Computed values

formula	symmetry	system	functional	remark	result
ordered Sn<sub>0.75</sub>Si<sub>0.25</sub>	R3m	-	SevenNet-l3i5 (machine-learned potential)	-	formation energy 0.1 eV/atom
SiSnGe<sub>2</sub>O<sub>8</sub>	Cmmm	-	DFT (PBEsol)	without LO-TO splitting	highest-frequency Γ mode without LO–TO splitting 833 cm⁻¹
PbTiO<sub>2</sub>S	P4/mmm	under an applied pressure of 7.5 GPa	HSE06 hybrid DFT	-	calculated minimum direct energy gap 0.557 eV
Co2Ir2NiCu3	P1	+0.8% biaxial strain in the (001) plane	DFT (PBE)	-	cell parameter a 4.540 Å; b-axis lattice constant 5.250 Å; c-axis length 8.546 Å; ρ<sub>calc</sub> 12.45 g cm⁻³; mean nearest-neighbour distance 2.511 Å; minimum distance from Co to its nearest neighbors 2.445 Å